Calculated properties

We ran r2SCAN meta-GGA on an O atom (bonded to 4 In; 3.60 Å from the defect) at interstitial H (charge +1; as a hydroxyl; nearest metals Zn at 2.5 Å, In at 2.7 Å, In at 2.8 Å, In at 3.2 Å and In at 3.2 Å) in amorphous In-Ga-Zn oxide (In:Ga:Zn = 2:1:1) (remark: such values missed their lab check; a learned potential made the glass) and found that its ¹⁷O C_Q is -2.30 MHz and its quadrupole asymmetry parameter η is 0.64.